{"formula": "tetragonal BaPdPtSn₂", "sg": "I4̄m2, no. 119", "xc": "DFT-r2SCAN", "density [g/cm³]": 8.84}